Simulation summary

- hcp Co (P6_3/mmc, hexagonal), +1.6% biaxial strain in the (0001) plane, other dimensions held: r²SCAN magnetic moment 1.77 μB per atom; vs observed: unstrained Co (P63/mmc): saturation moment per atom 1.72 μB (from saturation magnetisation)